compound	symmetry	case	functional	result	expt.
Sn<sub>3</sub>Si<sub>6</sub>C	Imm2, #44	(001) biaxial strain, ε<sub>∥</sub> = +1%, ε<sub>⊥</sub> = 0	GGA-PBEsol	energy relative to the unstrained cell 2.318 meV/atom; mean in-plane stress, positive in tension 1.752 GPa	-
SnS2	R-3m	-	BEEF-vdW	theoretical band gap 1.56 eV	SnS2 (P-3m1): band gap = 2.2 eV (298 K, direct)